DFT results

crystal  system  method  remark  result
subsurface interstitial O under the N-terminated ε-TaN(10-11) surface  the most weakly bound atom of an adsorbed layer of 4.8 O atoms/nm² (4 per cell), with the others left on the surface, most stable site up to 2.15 Å deep  rev-vdW-DF2  metastable, as a structure with another adatom moved lies lower  signed vertical distance of O above the clean slab's top atoms -2.69 Å; distance from the oxygen atom to its nearest tantalum neighbor 2.00 Å; distance from the oxygen atom to its nearest nitrogen neighbor 2.36 Å; distance from O to its nearest O neighbor in the adlayer 4.36 Å; O Bader charge -1.17 e
O/Ir(211) (stepped surface)  1.4 O atoms/nm², most stable site  rev-vdW-DF2  -  signed vertical distance of O above the clean slab's top atoms 1.36 Å; distance from the oxygen atom to its nearest iridium neighbor 1.92 Å; O Bader charge -0.70 e
transition state for diffusion of O into the Si-terminated C49-TiSi2(021) surface  axes a < c < b, the most weakly bound atom of an adsorbed layer of 4.9 O atoms/nm² (4 per cell), with the others left on the surface, between its most stable site up to 2.37 Å deep and that 2.37 to 4.73 Å deep  rev-vdW-DF2  the real surface would probably be partly covered by its own adatoms  signed vertical distance of O above the clean slab's top atoms -5.64 Å; distance from the oxygen atom to its nearest silicon neighbor 1.67 Å; distance from the oxygen atom to its nearest titanium neighbor 2.02 Å; distance from O to its nearest O neighbor in the adlayer 7.36 Å; O Bader charge -1.53 e